Simulation summary

r²SCAN run on Mg2Pb(110) in Fm-3m, #225, 14.7-Å-thick slab (remark: doubtful: it includes the strain energy of another functional's geometry) finished: surface energy = 0.60 J/m2